* Ag2MoO4 (111) covered by TiSi (001): r²SCAN+rVV10 (remark: this method failed a lab check: work of separation) work of separation 2.13 J/m²